Calculated properties

We ran r²SCAN on Zn3MgO4 in Pmn2_1 and found that its position of the strongest infrared absorption band is 410 cm⁻¹, its intensity of the strongest IR band is 1168 km/mol, its sum of infrared (IR) band intensities is 3988 km/mol and its largest ωLO among the polar modes is 630 cm⁻¹.

We ran r2SCAN and r2SCAN+rVV10 on GaInZnTeS3 in P1 and found that its ion-clamped dielectric constant is 6.31, its ionic contribution to the dielectric constant is 3.39, its optical index n is 2.51, its linear birefringence is 0.060, its normal-incidence reflectance below the band gap is 0.185 and its electronic contribution to the polarizability is 26.5 Å³ per formula unit.

We ran r2SCAN+rVV10 on MnHo6Te2 in P-62m and found that its formation energy is -0.7 eV/atom.

We ran r²SCAN on SnZnCu2Se2S2 in Fmm2 (at 300 K) and found that its median mean free path of heat carriers is 200 nm, its median vg of heat-carrying phonons is 2.3 km/s and its median τph (heat carriers) is 79 ps.